DFT results

r2SCAN gives monoclinic B3BaLiS6 (Cc) (remark: signs depend on the cell's orientation) a Pockels coefficient (r62) of -1.89 pm/V, a Pockels coefficient (r21) of -1.71 pm/V, a Pockels coefficient (r11) of 1.12 pm/V, a Pockels coefficient (r42) of 0.69 pm/V, a Pockels coefficient (r33) of -0.67 pm/V and a Pockels coefficient (r23) of 0.62 pm/V. r2SCAN gives monoclinic lanthanum diphosphide (LaP2) (Cc) (remark: signs depend on the cell's orientation) a Pockels coefficient (r53) of 0.49 pm/V, a Pockels coefficient (r31) of 0.33 pm/V, a Pockels coefficient (r51) of 0.18 pm/V and a Pockels coefficient (r13) of 0.01 pm/V. r2SCAN predicts that triclinic FeGe4P4 (P1) (remark: signs depend on the cell's orientation) has a Pockels coefficient (r43) of 0.53 pm/V, a Pockels coefficient (r21) of 0.50 pm/V, a Pockels coefficient (r62) of 0.46 pm/V, a Pockels coefficient (r23) of 0.45 pm/V, a Pockels coefficient (r51) of 0.37 pm/V and a Pockels coefficient (r31) of 0.32 pm/V. r2SCAN and r2SCAN+rVV10 gives monoclinic C2H4AgN5O5 (Cc) (remark: signs depend on the cell's orientation) a Pockels coefficient (r11) of 4.32 pm/V, a Pockels coefficient (r53) of -2.45 pm/V, a Pockels coefficient (r42) of 2.20 pm/V, a Pockels coefficient (r51) of 1.90 pm/V, a Pockels coefficient (r31) of -1.18 pm/V and a Pockels coefficient (r33) of -1.08 pm/V. r2SCAN predicts that half-Heusler lithium zinc antimonide (remark: signs depend on the cell's orientation) has a Pockels coefficient (r41) of 7.01 pm/V. r2SCAN and r2SCAN+rVV10 predicts that C5H4MgN2O5 (P21) (remark: signs depend on the cell's orientation) has a Pockels coefficient (r12) of -0.22 pm/V and a Pockels coefficient (r61) of -0.15 pm/V. r2SCAN and r2SCAN+rVV10 predicts that monoclinic Cd3SeTe2 (Cc) (remark: signs depend on the cell's orientation) has a Pockels coefficient (r33) of 5.84 pm/V, a Pockels coefficient (r21) of 4.14 pm/V, a Pockels coefficient (r11) of -4.13 pm/V, a Pockels coefficient (r62) of 4.12 pm/V, a Pockels coefficient (r42) of -2.92 pm/V and a Pockels coefficient (r23) of -2.90 pm/V. r2SCAN predicts that monoclinic Ca5N5Nb (Cm) (remark: signs depend on the cell's orientation) has a Pockels coefficient (r33) of 6.63 pm/V, a Pockels coefficient (r53) of 2.49 pm/V, a Pockels coefficient (r13) of -2.30 pm/V, a Pockels coefficient (r31) of 1.78 pm/V, a Pockels coefficient (r51) of -1.53 pm/V and a Pockels coefficient (r11) of 1.38 pm/V. r2SCAN gives orthorhombic AgBiCa2S4 (Fmm2) (remark: signs depend on the cell's orientation) a Pockels coefficient (r51) of 52.9 pm/V, a Pockels coefficient (r33) of 38.1 pm/V, a Pockels coefficient (r13) of 33.0 pm/V, a Pockels coefficient (r23) of 4.02 pm/V and a Pockels coefficient (r42) of 1.83 pm/V. r2SCAN and r2SCAN+rVV10 predicts that triclinic SSe2 (P1) (remark: signs depend on the cell's orientation) has a Pockels coefficient (r22) of -3.65 pm/V, a Pockels coefficient (r11) of -1.22 pm/V, a Pockels coefficient (r12) of -0.76 pm/V, a Pockels coefficient (r33) of -0.53 pm/V, a Pockels coefficient (r31) of -0.49 pm/V and a Pockels coefficient (r51) of -0.49 pm/V. r2SCAN and r2SCAN+rVV10 gives monoclinic BiGaTe (Pm) (remark: signs depend on the cell's orientation) a Pockels coefficient (r42) of -0.58 pm/V, a Pockels coefficient (r13) of 0.48 pm/V, a Pockels coefficient (r31) of 0.21 pm/V and a Pockels coefficient (r23) of -0.01 pm/V. r2SCAN gives tetragonal CaGe2N4Sr (I-4) (remark: signs depend on the cell's orientation) a Pockels coefficient (r63) of -3.27 pm/V, a Pockels coefficient (r41) of -2.20 pm/V, a Pockels coefficient (r51) of 0.25 pm/V and a Pockels coefficient (r13) of 0.09 pm/V.